[DFT (r2SCAN)] Cs2Ti2O5 in C2/m: shear modulus = 31 GPa, Young's modulus = 79 GPa
[r²SCAN+rVV10] GeSi11C12 in Pm: shear modulus = 198 GPa, Young's modulus = 460 GPa
[DFT-PBEsol] tetragonal Mo2N: shear modulus = 106 GPa, Young's modulus = 287 GPa [lab value: Mo2N (fcc, Fm-3m): Young's modulus = 401 GPa (film, nanoindentation)]
[DFT (r2SCAN)] tetragonal Al2 Cu2 O5 Se2 Sr3 in I4/mmm: shear modulus = 64 GPa, Young's modulus = 160 GPa
[DFT (r2SCAN)] triclinic Hf1 Nb5 O24 Sc6 in P-1: shear modulus = 65 GPa, Young's modulus = 171 GPa
[DFT (r2SCAN)] trigonal C1 Na1 S2 Zr2 in P-3m1: shear modulus = 69 GPa, Young's modulus = 169 GPa
[DFT (r2SCAN)] tetragonal Pd7 Sc1 in I4/mmm: shear modulus = 51 GPa, Young's modulus = 140 GPa
[DFT (r2SCAN)] TiMo2In2C2 in P3m1: shear modulus = 84 GPa, Young's modulus = 212 GPa
[DFT (r2SCAN)] Zr2(CN2)N2 in P21/c: shear modulus = 62 GPa, Young's modulus = 157 GPa
[r²SCAN+rVV10] orthorhombic In1 Li1 Mg1 S3 in Imm2: shear modulus = 47 GPa, Young's modulus = 113 GPa
[DFT (r2SCAN)] NiHg3 in Fmmm: shear modulus = 33 GPa, Young's modulus = 86 GPa
[DFT-PBEsol] Hf9Si8N16 in C2/m: shear modulus = 83 GPa, Young's modulus = 214 GPa